First-principles data

Sn2GeSeTe2 (space group #156), (11-20) facet, thickness t = 8.7 Å
functional: HSE06@PBE
ionization potential (IP): 4.93 eV

intermetallic Ru11Pt (space group #25), Fe_{Ru} center (site 1 of 7), 9.09% Fe-doped
functional: DFT (PBEsol)
density of electronic states g(E) within roughly 0.4 eV on either side of the Fermi level: 0.947 states/eV per atom
spin polarization near the Fermi level: 3.02 %
total magnetization of the cell: 1.949 μB
highest spin moment of any atom: 2.214 μB

Sn2SSe3 (space group Pm), sheet, 1 layer
functional: r2SCAN+rVV10
remark: doubtful
EA: 5.38 eV

ordered Sr0.5Ca0.5TiO3 (space group #121)
functional: SevenNet-0 (machine-learned potential)
remark: doubtful: the cell and its end members may not have kept one structure
mixing energy relative to SrTiO3 and CaTiO3 in the I4/mcm structure: 6.609 meV per atom

D024 HfPd3 (space group #194), neutral V_{Hf} center (site 2 of 2), supercell size: 32 atoms
functional: DFT (r2SCAN)
density of electronic states g(E) within roughly 0.4 eV on either side of the Fermi level: 0.296 states/eV per atom

Zn2SnSiN4 (space group Pc)
functional: BLYP
remark: doubtful: it includes the strain energy of another functional's geometry
heat of formation: -0.25 eV/atom

sodium silver oxide (NaAgO) (space group #216), (110) facet, thickness t = 8.1 Å
functional: PBE+D3(BJ)
remark: doubtful: the gap is so narrow that the bands may be crossed or inverted
calculated direct band gap: 0.108 eV

Cs2SnBrCl5 (space group #107), (100) facet, thickness t = 7.4 Å
functional: PET-OMat-S (machine-learned potential)
surface energy: 0.06 J/m2

TaWMo2Se8, sheet
functional: rVV10
remark: doubtful: it includes the strain energy of another functional's geometry
mixing energy relative to isostructural TaMoSe4 and WMoSe4 sheets: 6.537 meV per atom

intermetallic AuCuSn2 (space group #58), (001) facet, thickness t = 6.6 Å
functional: DFT (PBE)
calculated bandgap: 0.00 eV

copper indium oxide (space group #156), (11-20) facet, thickness t = 8.6 Å
functional: revPBE
surface energy: 0.47 J/m2

titanium niobium nitride (Ti5Nb2N7) (space group #12), neutral V_{Ti} center (site 1 of 3), 42 atoms per supercell, pure elements as reference
functional: PET-OMat-S (machine-learned potential)
ΔE_f: 2.34 eV

NbSiC2 (space group #160), (11-20) facet, thickness t = 6.4 Å
functional: DFT (PBEsol)
EA: 4.11 eV

ordered YCI0.25Br0.75, two-dimensional crystal
functional: revPBE
remark: doubtful
E_vac − E_F: 4.36 eV

indium aluminum nitride (InAl2N3) (space group #36), neutral In_{Al} center (site 1 of 2), supercell size: 24 atoms
functional: HSE06@PBE
calculated largest energy gap near the Fermi level: 2.645 eV
calculated electronic gap between occupied and empty levels: 2.645 eV

ordered Mg0.375Cd0.125Zn0.5Se (space group #156)
functional: PET-MAD-S 1.6 (machine-learned potential)
heat of formation: -1.06 eV/atom